Simulation summary

At the hybrid DFT (HSE06) level, P21/c Hf0.5Zr0.5O2 co-doped with 12.5% Y on the cation sublattice and 6.25% F on the anion sublattice (zero external stress, random alloy modelled by one Hf14Zr14Y4O60F4 SQS) (remark: not checked against measurements) shows a computed band gap Eg (counting any defect levels) of 5.63 eV. According to rev-vdW-DF2 with spin-orbit coupling, two-layer GaSe in parallel orientation (lower layer AbbA, upper layer BccB) (out-of-plane pressure of 2 GPa, stacking labeled bottom to top, anions in uppercase) (remark: not checked against measurements) has a computed band gap Eg of 1.21 eV. According to HSE06 on r²SCAN+rVV10 geometries, polar orthorhombic (Pca21) HfO2 with La on 12.5% of the cation sites, Si on 6.25% of the cation sites and compensating vacancies on 3.12% of the O sites (stress-free, one quasi-random Hf26La4Si2O62 cell, lowest unconstrained path found for polarization reversal in 32 formula units) has a computed band gap Eg (at the transition state) of 5.46 eV. At the HSE06 on r²SCAN+rVV10 geometries level, B-Gd co-doped wurtzite AlN with 12.5% B and 12.5% Gd on the cation sites (zero external stress, random alloy modelled by one Al36B6Gd6N48 SQS) (remark: this method missed its lab check; 4f levels left out) shows a computed band gap Eg (counting any defect levels) of 3.79 eV. At the HSE06 on r²SCAN+rVV10 geometries level, a cell of 16 SrO formula units in the NaCl structure with 1 Ba substituting for Sr (stress-free, space group Im-3m) (remark: not checked against measurements) shows a computed band gap Eg of 4.57 eV. According to DFT (r2SCAN), AlN in the flat-layer P6_3/mmc-type hexagonal structure (planarity imposed), with Li on 2.08% and Si on 4.17% of cation sites (zero external stress, random alloy modelled by one Al45Si2LiN48 SQS) (remark: the same calculation in HSE06 missed its lab check) has a computed band gap Eg (counting any defect levels) of 3.96 eV. According to r²SCAN+rVV10, non-polar orthorhombic (Pbcn) HfO2 with N on 3.12% of the anion sites and compensating vacancies on 1.56% of the O sites (lattice-matched to the (001) plane of the polar phase at -2% biaxial strain, in its own lowest-energy orientation, Hf32O61N2 supercell) (remark: not checked against measurements) has a computed band gap Eg (counting any defect levels) of 3.62 eV. According to HSE06 on r²SCAN+rVV10 geometries, a bilayer of MoSiGeN4 (N-Si-N-Mo-N-Ge-N from the bottom) on MoSi2N4 in AbBcBbA BcCaCcB stacking (stacking notation starts at the bottom, capitals mark anions, common in-plane lattice imposed on the layers) (remark: not checked against measurements) has a computed band gap Eg of 2.01 eV. At the DFT (r2SCAN) level, strontium-doped ZrO2 in the polar Pca2_1 phase, Sr on 6.25% of cation sites with compensating V_O on 3.12% of O sites (Zr30Sr2O62 SQS supercell, one configuration, matched to the polar phase's (001) plane at -2% biaxial strain, own lowest-energy orientation) (remark: not checked against measurements) shows a computed band gap Eg (counting any defect levels) of 4.04 eV. According to r²SCAN+rVV10, P21/c HfO2 co-doped with 6.25% Y on the cation sublattice and 3.12% H on the anion sublattice (zero external stress, random alloy modelled by one Hf30Y2O62H2 SQS) (remark: not checked against measurements) has a computed band gap Eg (counting any defect levels) of 4.70 eV. According to HSE06 on r²SCAN+rVV10 geometries, antipolar orthorhombic (Pbca) HfO2 with Ba on 6.25% of the cation sites and compensating vacancies on 3.12% of the O sites (clamped to the polar phase's (001) plane at +2% biaxial strain, in its own lowest orientation, one quasi-random Hf30Ba2O62 cell) (remark: not checked against measurements) has a computed band gap Eg (counting any defect levels) of 5.75 eV. At the HSE06 on r²SCAN+rVV10 geometries level, polar orthorhombic (Pca21) Hf0.5Zr0.5O2 with N on 3.12% of the anion sites and compensating vacancies on 1.56% of the O sites ((111) film at -2% biaxial strain, one quasi-random Hf16Zr16O61N2 cell, lowest unconstrained path found for polarization reversal in 32 formula units) shows a computed band gap Eg (at the transition state) of 4.76 eV.